r2SCAN+rVV10 predicts that cubic CaTe(100) grown on trigonal CaMg2Bi2(01-11), lattice match 3 has a W_sep of 0.334 J/m2, a d_min (film–substrate) of 2.87 Å and an interface dipole of -1.08 eV.
HSE06+SOC predicts that the In0.3125Ga0.6875As0.5P0.5–In0.1875Ga0.8125As0.8125P0.1875 heterointerface (substrate: GaAs(001)) has a conduction-band edge of the second layer above that of the first layer of -0.0911 eV, a valence-band edge of the first layer above that of the second layer of -0.136 eV, a calculated Eg(first layer) of 1.46 eV and a calculated Eg(second layer) of 1.23 eV.
DFT-r2SCAN gives P in the Cu matrix a rate of change of γSF with solute content of -7.39 mJ/m² per at.%, a stacking-fault formation energy per unit area in the pure metal of 51.1 mJ/m² and a volume misfit of the solute atom of 1.30 Å3.
r2SCAN+rVV10 gives Fddd TiGe2(010) on P-3m1 CaI2(0001) (remark: this method failed a lab check: work of separation) a W_sep of 0.199 J/m2.